Computed values

r2SCAN meta-GGA run on 9R lithium (space group No. 166) finished: clean-limit London penetration depth (r2SCAN, with any spin-orbit correction) = 34 nm, r2SCAN superconducting coherence length in the clean limit, including any spin-orbit correction = 5306 nm, electron–phonon coupling constant times mean square phonon energy (r2SCAN, including any spin–orbit correction) = 230 meV², logarithmic average phonon frequency ω_log in r2SCAN, including any spin-orbit correction = 20.6 meV
r2SCAN meta-GGA run on BaCd4Ge2 (space group Cmmm) finished: clean-limit London penetration depth (r2SCAN, with any spin-orbit correction) = 50 nm, r2SCAN superconducting coherence length in the clean limit, including any spin-orbit correction = 4056 nm, electron–phonon coupling constant times mean square phonon energy (r2SCAN, including any spin–orbit correction) = 60 meV², logarithmic average phonon frequency ω_log in r2SCAN, including any spin-orbit correction = 9.8 meV
r2SCAN meta-GGA run on Sc5Se6 (space group No. 12) finished: clean-limit London penetration depth (r2SCAN, with any spin-orbit correction) = 59 nm, r2SCAN superconducting coherence length in the clean limit, including any spin-orbit correction = 2075 nm, electron–phonon coupling constant times mean square phonon energy (r2SCAN, including any spin–orbit correction) = 168 meV², logarithmic average phonon frequency ω_log in r2SCAN, including any spin-orbit correction = 18.8 meV, pair-breaking current density in the absence of defects = 1.38 MA/cm²
r2SCAN meta-GGA run on Nb2Si (space group No. 140) finished: clean-limit London penetration depth (r2SCAN, with any spin-orbit correction) = 71 nm, r2SCAN superconducting coherence length in the clean limit, including any spin-orbit correction = 1041 nm, electron–phonon coupling constant times mean square phonon energy (r2SCAN, including any spin–orbit correction) = 189 meV², logarithmic average phonon frequency ω_log = 18.1 meV
r2SCAN meta-GGA run on MoAl4 (space group No. 8) finished: clean-limit London penetration depth (r2SCAN, with any spin-orbit correction) = 115 nm, r2SCAN superconducting coherence length in the clean limit, including any spin-orbit correction = 454 nm, electron–phonon coupling constant times mean square phonon energy = 320.7 meV², logarithmic average phonon frequency ω_log in r2SCAN, including any spin-orbit correction = 24.0 meV
r2SCAN meta-GGA run on Sc3PS2 (space group Immm) finished: clean-limit London penetration depth (r2SCAN, with any spin-orbit correction) = 45 nm, r2SCAN superconducting coherence length in the clean limit, including any spin-orbit correction = 3557 nm, electron–phonon coupling constant times mean square phonon energy (r2SCAN, including any spin–orbit correction) = 261 meV², logarithmic average phonon frequency ω_log = 24.0 meV
r2SCAN meta-GGA run on Zr2AlN (space group No. 194) finished: clean-limit London penetration depth (r2SCAN, with any spin-orbit correction) = 57 nm, r2SCAN superconducting coherence length in the clean limit, including any spin-orbit correction = 1819 nm, electron–phonon coupling constant times mean square phonon energy (r2SCAN, including any spin–orbit correction) = 367 meV², logarithmic average phonon frequency ω_log in r2SCAN, including any spin-orbit correction = 24.4 meV
r2SCAN meta-GGA run on Nb4GaGeC2 (space group P-6m2) finished: clean-limit London penetration depth (r2SCAN, with any spin-orbit correction) = 56 nm, r2SCAN superconducting coherence length in the clean limit, including any spin-orbit correction = 1013 nm, electron–phonon coupling constant times mean square phonon energy (r2SCAN, including any spin–orbit correction) = 509 meV², logarithmic average phonon frequency ω_log in r2SCAN, including any spin-orbit correction = 23.5 meV, thermodynamic critical magnetic field at 0 K = 4 mT